a-AlN, reaction Al-N + HBr → Al-Br + H-N of one molecule with one Al-N bond, at one 2.06 Å bond picked as typical, with the attacked Al bonded to 4 N, and the leaving N to 5 Al at angles of 90°, 96°, 110° and 154° to the bond; rev-vdW-DF2 on r²SCAN+rVV10 geometries (remark: the same calculation in r2SCAN+rVV10 missed its lab check on reaction energies; a learned potential made the glass; other bonds change too; the search is unsure in glasses with a metal; the molecule falls apart with no barrier; the attacked bond doesn't fully break; includes a lasting rearrangement of the glass); reaction energy relative to the gas-phase molecule and the pristine glass (negative = exothermic): 3.49 eV
gas-phase dissociative ionization e⁻ + PH2(NEt2) → PH(NEt2) + H⁺ + 2 e⁻; CCSD(T)//ωB97X-D3(BJ) (remark: not checked against measurements); 0 K thermochemical limit for the reaction: 16.70 eV
a free-standing (001) film of 12 cation layers cut from polar orthorhombic (Pca21) Hf0.5Zr0.5O2, polar axis c, Hf and Zr in alternate planes, with 1 × (OH⁻ added on the positive face and H⁺ added on the negative face) per 26 Å² cell; r²SCAN+rVV10 (remark: not checked against measurements); ⟨M–O⟩ bond length of 2-coordinated O at the positive polar (P⁺) termination: 2.00 Å; mean Bader partial charge on oxygen atoms bridging 2 cations at the face toward which the polarization points: -1.29 e; ⟨M–O⟩ bond length of 4-coordinated O at the positive polar (P⁺) termination: 2.21 Å; mean Bader partial charge on oxygen atoms bridging 4 cations at the face toward which the polarization points: -1.36 e; average bond length of OH coordinated to 2 cations on the positively polarized surface: 2.24 Å; mean q_Bader of OH bound to 2 cations (P+ surface): -0.71 e
S in place of one Sc atom 2.6 Å below the Al/Sc-terminated Al3Sc(111) surface, S relaxes off the site; r²SCAN+rVV10 on rescaled rev-vdW-DF2 geometries (remark: the same calculation in rev-vdW-DF2 missed its lab check on pure metals); substitutional formation energy E_f (μ_S from gaseous H₂S minus H₂, μ_Sc from bulk solid Sc): 1.94 eV; segregation energy ΔE_seg referenced to a like site 4.9 Å beneath the surface (negative values favour this site): -0.86 eV
amorphous In-Ga-Zn-O (In:Ga:Zn = 1:4:1), O atom (bonded to 2 In and 1 Ga; 3.07 Å from the defect) at interstitial H (charge +1; as a hydroxyl; nearest metals In at 2.4 Å, Ga at 2.5 Å, Ga at 2.6 Å, Ga at 2.8 Å and Ga at 3.0 Å); r2SCAN (remark: not checked against measurements; a learned potential made the glass; without the cell's charged background, about 0.2 eV higher per unit of positive charge; with the core hole its sign may differ); initial-state O 1s core-level binding energy shift relative to the O average in the defect-free film: -0.41 eV; O 1s binding energy shift without final-state effects, relative to the same atom in the absence of the defect: 0.12 eV
dissociation of gas-phase AlHCl⁺ into AlH⁺ and Cl; ωB97M-V//ωB97X-D3(BJ) (remark: not checked against measurements); reaction energy for dissociation at 0 K: 4.41 eV
2H-MoSe₂ [P6₃/mmc], substitutional Sn on the Se site (SnSe); HSE06; minimum Sn–Mo interatomic distance in charge state 0: 2.89 Å; distance of the Sn atom from the lattice site, charge 0: 0.50 Å; minimum Sn–Mo interatomic distance in charge state -1: 2.83 Å; distance of the Sn atom from the lattice site, charge -1: 0.43 Å
Si-I, Bi–vacancy pair (E center) (VSi–BiSi), overall spin moment 2 μB when the defect charge is +1, 1 μB when it is 0; HISS + one-dimensional multiphonon theory with HSE06 coupling (remark: the spin is unsure; may be a broken-symmetry spin state; from an extrapolated curve; such values missed their lab check badly, and real capture can be far faster); hole-capture cross section of the 0 charge state at room temperature, direct multiphonon process: 1.4e-15 cm²
SiFI* → SiI* + F* on the Si-terminated C54-TiSi₂(111) surface; RPBE//rev-vdW-DF2; Ea from the adsorbed reactant: 0.73 eV
wet-etch step in which HF in water breaks the Sn-O bond of the SnO₂ cluster model Sn(OH)₃-OSn(OH)₃, 4 additional explicit H₂O, etchant at 1 mol L⁻¹, path starting with binding of the new group at the metal center; ωB97M-V/C-PCM//B3LYP-D4 (remark: this method missed its lab check; includes the metal's uptake of water; the metal may hold too few waters; forms with a further bridge, which can be much lower, were left out); relative Gibbs energy of the pre-reactive complex (25 °C, separated reactants as zero): -109.3 kJ/mol; G(TS1) − G(separated reactants) for Sn–F bond formation with H transfer at 25 °C: -73.6 kJ/mol; Gibbs free energy of the intermediate (bond intact, new non-water ligand on the metal) relative to the separated reactants at 25 °C: -142.8 kJ/mol; ΔG(isolated reactants → transition state 2) for cleavage of the Sn–O bond at 25 °C: -80.0 kJ/mol; relative Gibbs energy of the post-reaction complex (25 °C, separated reactants as zero): -93.9 kJ/mol
gas-phase dissociation GaMe(SiMe3)⁺ → GaMe + SiMe3⁺; ωB97M-V//ωB97X-D3(BJ) (remark: not checked against measurements); reaction energy for dissociation at 0 K: 1.86 eV
the aqueous cleavage of the Si-N bond of Si(OH)F2-NHSiH3 (a cluster model of silicon nitride) by HF with H3O⁺, 3 further explicit waters, etchant at 1 mol/L, its parts already together, associative path; LC-ωPBE-D3(BJ)/SMD//B3LYP-D4 (remark: this method missed its lab check; no saddle was found, so a constrained structure stands in for it); free energy of the third transition state (Si-N bond breaking) with respect to the isolated reactants at 25 °C: 2.9 kJ/mol
OH-terminated α-cristobalite SiO₂(101) (4.9 single Si-OH per nm²) after uptake of 2.5 HCl per nm², reaction HCl(g) → HCl(surface, split or whole), A = 1.63 nm² per surface cell; RPBE//r²SCAN+rVV10 (remark: not checked against measurements); integral reaction energy at this coverage, averaged from zero coverage: -0.20 eV; avg. reaction energy, initial coverage 1.2 nm⁻², final coverage as stated: -0.22 eV
Ta–O bond cleavage in TaO(OH)₂-OTaO(OH)₂ (Ta₂O₅ cluster model) by HO₂⁻ in aqueous solution with the anion's O–O bond left intact, 3 additional explicit H₂O, etchant at 1 mol L⁻¹, path starting with binding of the new group at the metal center; ωB97M-V/SMD//B3LYP-D4 (remark: this method missed its lab check; no saddle was found, so a constrained structure stands in for it; in ωB97M-V/SMD it lies below a neighboring minimum, so is no barrier from that side; includes the metal's uptake of water; the metal may hold too few waters; forms with a further bridge, which can be much lower, were left out); ΔG‡ of TS4 (Ta–O bond scission) measured from the separated reactants at 25 °C: -91.4 kJ/mol
[Co(NH₃)₂(H₂O)₄]2+ = [Co(NH₃)₂(OH)(H₂O)₃]+ + H+ (aqueous); ωB97M-V/SMD//B3LYP-D4 with 12 explicit outer waters (remark: this method missed its lab check; the method's mean absolute error on like measurements is 1.6 log units); acid ionization constant (pK_a) at 25 °C: 9.2; standard Gibbs free energy of reaction at 25 °C: 52.6 kJ/mol
the second transition state in the aqueous cleavage of the Si-N bond of Si(OH)3-N(SiH3)2 (a cluster model of silicon nitride) by OH⁻ with N(CH3)4⁺, 3 further explicit waters, etchant at 1 mol/L, its parts already together, associative path; at this point: Si-N breaks and H transfer; ωB97M-V/SMD//B3LYP-D4; Wiberg bond index of the Si–N bond to the leaving group: 0.27; central Si atomic charge (IAO): 1.86 e; partial charge on the leaving nitrogen from intrinsic atomic orbital analysis: -1.37 e